First-principles data

Task: estimate the r2SCAN result for the RhAl(110)/O-terminated α-quartz SiO2(0001) coincidence interface with Co substituted on Al sites (one solute atom per 1.25 nm², matched at 10:6 surface cells, rotated by 0°, SiO2 strained by 0.9% and -1.1%) (remark: not checked against measurements; an idealized interface, with no sites tried inside the SiO2; the partner has distorted; the conductor would break within itself first; the fracture surfaces are metastable; the bare oxygen-rich face may have a lower form).
Answer: fracture-surface segregation energy of a substitutional solute relative to bulk RhAl, solute on the RhAl side (negative if bound) -0.35 eV